Calculated properties

According to PBEsol, a sheet of HfPtSe2Te2 (remark: doubtful) has an E_vac − E_CBM of 4.62 eV.
At the LDA level, RbAlS2 (C2/c) shows a modulus of rigidity (Hill average) of 10.90 GPa, a VRH-averaged elastic modulus E of 28.16 GPa, a median energy of optical excitations of 6.930 eV, a Voigt-Reuss-Hill Poisson ratio ν_VRH of 0.292, a longitudinal wave speed c_L in a polycrystal of 3.613 km/s and a polycrystalline shear wave velocity of 1.960 km/s.
At the HSEsol level, ZrPtGe (Pnma) shows a calculated band gap E_g of 0.00 eV.
According to r2SCAN, a neutral Se vacancy in AgGa2Se4 (P-42m) (28-atom cell, μ_i = μ_i(pure element)) has a defect formation energy of 1.17 eV.
At the PET-MAD-S 1.6 (machine-learned potential) level, a neutral Ta-on-Al antisite (next to 6 Al and 6 Ta) in ZrTa3Al2C2 (P3m1) (32-atom cell, μ_i = μ_i(pure element)) shows a defect formation energy of 1.05 eV.
At the M05-2X level, RbGaSbH (P3m1) shows a calculated largest eigenvalue gap in the neighborhood of the Fermi level of 3.887 eV and a calculated highest occupied to lowest unoccupied eigenvalue gap of 3.887 eV.
At the r2SCAN level, Au on the Cd site in orthorhombic cadmium diphosphide (1/8 substitution) shows a unit-cell edge length a of 9.869 angstrom, a b-axis lattice constant of 5.419 angstrom, a lattice parameter c of 5.160 angstrom, an average bond length at the dopant site (4 nearest neighbors) of 2.478 angstrom and a change in average atomic volume of -1.701 %.
At the PBEsol level, a neutral O vacancy in Ba4Bi2O (P2_1/m) (28-atom supercell) (remark: doubtful) shows a net spin magnetization integrated over the cell of 0.250 Bohr magnetons and a largest local magnetic moment (spin contribution) of 0.038 Bohr magnetons.
According to PBEsol, BaIrNiAs2 (I-4m2) has a ΔE_f of -0.62 eV/atom.
According to r2SCAN, Mn3Ga4 (10-11) (R-3m) (7.1 Å thick film) has a WF of 4.16 eV.
At the vdW-DF2 level, Sr2Au3CuGa4 (C222) shows a mean density of states in a window of roughly ±0.4 eV centred on E_F of 0.469 states/eV per atom.
According to PBEsol, Ta5Ti6NbAl12 (I4/mmm) has a ΔE_f of -0.32 eV/atom.
At the LDA level, CsRbO (11-20) (R3m) (8.2 Å thick film) (remark: doubtful: it includes the strain energy of another functional's geometry) shows a surface energy σ of 0.29 J/m².
At the LDA level, Ru on the In site (site 5 of 6) in ordered In0.75Al0.25P0.625Sb0.375 (Pm) (1/12 substitution) (remark: doubtful: it includes the strain energy of another functional's geometry) shows a substitution energy of 1.48 eV.
According to PBEsol, silicon carbide (P4_2/mnm) has a CBM effective mass of 0.36 m₀. In the lab, SiC (phase not stated) shows an electron mass of 0.6 m_e.
At the PBEsol level, a neutral Ag vacancy in PtPd2Ag3 (P-3m1) (36-atom supercell) shows a mean density of states in a window of roughly ±0.4 eV centred on E_F of 0.723 states/eV per atom.
At the SOGGA level, MgYNiCu (F-43m) shows a mean density of states in a window of roughly ±0.4 eV centred on E_F of 0.662 states/eV per atom.
At the HSE06 level, a neutral Pd-on-In antisite (next to 6 In, 4 Ir and 4 Pd) in IrPd3In4 (P4/mmm) (32-atom cell, μ_i = μ_i(pure element)) (remark: doubtful: it includes the strain energy of another functional's geometry) shows a defect formation energy of 0.63 eV.
According to r2SCAN+SOC, S on the Te site (site 3 of 3) in Ag2SnTe3 (Cc) (1/18 substitution) (remark: doubtful: it includes the strain energy of another functional's geometry) has a substitution energy of -0.22 eV.
According to HSE06, Ca2RuH6 (Fm-3m) has a V/N of 10.3 Å³ per atom.
According to r2SCAN+D3(BJ)-ATM, Mg3Au2In (P4/mmm) (remark: doubtful) has a mean density of states in a window of roughly ±0.2 eV centred on E_F of 0.303 states/eV per atom.
According to r2SCAN, a neutral Al-on-Sn antisite in La5Al2Sn (I4/mcm) (32-atom supercell) has an average outward movement of the atoms coordinating the defect site of -0.039 angstrom and a maximum host-atom displacement of 0.131 angstrom.
According to PET-OMat-S (machine-learned potential), La2BiS (R-3m) has a ΔE_f of -1.54 eV/atom.
According to PBEsol, ordered CuCNSe0.5S0.5 (Cm) has a V/N of 17.8 Å³ per atom.
At the HISS level, a neutral Ag vacancy in Pd3AgCu2 (P4/mmm) (24-atom cell) (remark: doubtful) shows a mean density of states in a window of roughly ±0.4 eV centred on E_F of 0.310 states/eV per atom.
According to r2SCAN+D3(BJ)+SOC, Ga5AlN3Sb3 (010) (Cm) (5.6 Å thick film) (remark: doubtful: it includes the strain energy of another functional's geometry) has a surface energy σ of 0.71 J/m².
According to r2SCAN+D3(BJ), a neutral Ru vacancy in Ta3Ru2Al (P4/mmm) (24-atom cell, μ_i = μ_i(pure element)) has a defect formation energy of 2.58 eV.
At the PET-MAD-S 1.6 (machine-learned potential) level, Zr on the Ti site in 1T-titanium ditelluride (1/9 substitution) (remark: doubtful: it includes the strain energy of another functional's geometry) shows a substitution energy of -0.59 eV.
According to optB88-vdW, La4Y4BiSb3 (I4mm) has a mean density of states in a window of roughly ±0.4 eV centred on E_F of 1.055 states/eV per atom.
According to PBEsol, the (11-20) surface of Ti3MoC3N (R3m) (4.5 Å film) has a WF of 4.03 eV.
According to PBEsol, Pb3Sn2S3Se2 (Cm) has a unit-cell edge length a of 7.246 angstrom, a b-axis lattice constant of 4.185 angstrom, a lattice parameter c of 17.26 angstrom, a crystal density of 7.136 g/cm³, an avg. NN distance r_NN of 2.919 angstrom and an average distance from Se to its 6 nearest neighbors of 3.002 angstrom.
At the optPBE-vdW level, a neutral Sb-on-In antisite in In2Ga4AlSb7 (Imm2) (28-atom supercell) shows a calculated highest occupied to lowest unoccupied eigenvalue gap of 0.000 eV.